DFT results

Crystal  Space group  Case  Functional  Result
4H-silicon carbide  P6_3mc  molybdenum at an interstitial site (Mo_i), net spin 1 μB at charge +1 and 0 μB at charge 0  DD-r²SCAN  generalised configuration coordinate offset ΔQ between the +1 and 0 charge states 1.13 amu^½ Å; largest atomic displacement between the +1 and 0 charge states 0.08 angstrom
alpha-quartz silica  -  antimony replacing silicon (Sb_Si), net spin 1 μB at charge 0 and 0 μB at charge -1, in a metastable form at charge 0  HSE06 hybrid DFT  generalised configuration coordinate offset ΔQ between the 0 and -1 charge states 4.09 amu^½ Å; largest atomic displacement between the 0 and -1 charge states 0.28 angstrom